Simulation summary

Calculations on interstitial H solute at the symmetric tilt grain boundary of C11b MoSi$_{2}$ with boundary plane (114) and tilt axis [1-10] (solute concentration at the boundary of 1 atom/0.81 nm²) with RPBE (remark: not checked against measurements) yield a segregation energy from an interstitial site in bulk MoSi2 (negative if bound) (most stable site) of -0.85 eV.
Calculations on the C interstitial at the coincidence interface between tetragonal MoSi$_{2}$(110) and N-terminated TaN(0001) (WC structure) (one impurity atom per 0.71 nm², near-coincidence match of 4:9 surface cells, in-plane rotation 0.1°, misfit accommodated by straining TaN 2.8% and 2.5%) with r²SCAN (remark: not checked against measurements; an idealized interface, with no sites tried inside the TaN) yield a segregation energy from an interstitial site in bulk MoSi2 (negative if bound) (most stable site) of -3.78 eV.